Computed values

When monoclinic ordered BiSbS1.5Te1.25Se0.25 (Pm) is calculated with PET-OMat-S+D3(BJ) (machine-learned potential), the cell volume per atom is 28 Å3/atom. We ran PBEsol on the (10-10) surface of Ti2CN (R-3m) (4.4 Å film) and found that its WF is 4.3 eV. We ran PBE+D3(BJ) on monoclinic AsCl2PTi2 (Pm) and found that its average interlayer distance d is 5.855 Å. When Si (1 1 0) (3.8-Å-thick slab passivated with hydrogen) is calculated with optB88-vdW, the computed band gap is 2.2 eV. As measured, bulk Si (crystalline, Fd-3m) has a band gap of 1.1 eV. We ran PBEsol on a neutral I vacancy defect in monoclinic ClI2K3 (C2/m) (+2.4% biaxial epitaxial strain on (11-20) (ordered-phase indexing), 24-atom simulation cell) and found that its mean radial displacement of the defect's first coordination shell (positive outward) is -0.016 Å and its maximum atomic displacement in the host lattice is 0.036 Å. We ran PBEsol on β-Ge3N4 (0001) (7.7 Å slab) and found that its electron affinity χ is 5.1 eV. We ran PBEsol on rhombohedral AlO3Y (11-20) (R-3c) (5.3 Å slab) and found that its computed band gap is 3.9 eV. When orthorhombic AsIn3P2 (Imm2) is calculated with HSE06, the computed band gap is 0.9 eV. When rhombohedral BiSbSnTe4 (R3m) is calculated with rev-vdW-DF2, the length of lattice vector a is 4.404 Å and the c-axis lattice parameter is 41.70 Å. We ran PBE on Pb substituting for Sb in MnPtSb (F-43m) (1 in 8) and found that its substitutional energy is 0.9 eV. We ran PBE+D3(BJ) on monoclinic S2Se (C2) (remark: doubtful: the cell and its end members may not have kept one structure) and found that its ΔE_mix vs. P3121 S and P3121 Se is 25.14 meV atom⁻¹. We ran PBEsol+U on orthorhombic N6Ta3VW2 (Pmm2) and found that its electronic DOS in a window of about ±0.4 eV centered on the Fermi energy is 0.338 states/eV per atom. We ran PBEsol on a sheet of Sn2Ge2Te5Se3 and found that its electronic DOS in a window of about ±0.4 eV centered on the Fermi energy is 0.485 states/eV per atom and its alloy formation energy referenced to the corresponding SnGeSe4 and SnGeTe4 sheets is 23.18 meV atom⁻¹. When orthorhombic Ge2NiTi (1 0 0) (Pmn21) (5.8 Å slab) is calculated with PBE (remark: doubtful: it includes the strain energy of another functional's geometry), the surface formation energy is 1.0 J/m^2. When monoclinic Al6WZr (C2/m) (in-plane biaxial strain of +1%, (001)-oriented, i.e. {101} in the tetragonal setting) is calculated with PBEsol, the length of lattice vector a is 9.490 Å, the cell length b is 3.883 Å and the c-axis lattice parameter is 7.665 Å. We ran HSE06@PBE on a 2D slab of rhombohedral AgBiP2Se6 (R-3) (1 layer thick) (remark: doubtful) and found that its IP is 6.3 eV. We ran PBE on monoclinic Mo3ReS4Sb2 (Pm) and found that its electronic DOS in a window of about ±0.4 eV centered on the Fermi energy is 0.335 states/eV per atom and its mixing enthalpy with respect to P21/m Mo2SbS2 and P21/m Re2SbS2 is -12.57 meV atom⁻¹. When trigonal ordered Ga0.5Al0.5P (11-20) (P3m1) (3.8 Å slab) is calculated with TPSS (remark: doubtful: it includes the strain energy of another functional's geometry), the surface formation energy is 0.6 J/m^2. We ran r2SCAN on tetragonal CCr2NNb2 (1 1 0) (P4mm) (6.4 Å slab) (remark: doubtful) and found that its WF is 4.0 eV. When a neutral W vacancy defect in a sheet of S2W (+1.2% in-plane biaxial strain, 36-atom supercell) is calculated with LDA, the electron affinity χ is 5.7 eV. We ran PET-OMat-S (machine-learned potential) on Se substituting for S (next to 1 Cd and 3 Mg) in MgCdS2 (P3m1) (1 in 18) and found that its substitutional energy is 0.3 eV. When a neutral Cl vacancy in vacancy-ordered double perovskite Cs2SnCl6 (Fm-3m) (36-atom cell, from the pure elements) is calculated with SevenNet-0+D3(BJ) (machine-learned potential), the E_form is 1.7 eV. When a 2D slab of rhombohedral Sb2Te3 (R-3m) (N = 3 layers) is calculated with LDA, the electron affinity χ is 4.6 eV. We ran PBE on a thin (11-20)-oriented layer of B2Sc (approximately 8 Å thick, with Zr on the outermost Sc sites) and found that its electronic DOS in a window of about ±0.2 eV centered on the Fermi energy is 0.464 states/eV per atom.